DFT results

BaAu2As2 in P21/m; r2SCAN meta-GGA; elastic shear modulus: 23.3 GPa; Young modulus: 63.4 GPa; Poisson coefficient: 0.36; density: 9.74 g/cc; K: 75.3 GPa; universal anisotropy: 1.0
tetragonal Ba2 Bi1 Mg4 Sn3 in P4̄m2; r2SCAN meta-GGA; elastic shear modulus: 24.0 GPa; Young modulus: 59.9 GPa; Poisson coefficient: 0.25; density: 5.19 g/cc; K: 40.0 GPa; universal anisotropy: 0.08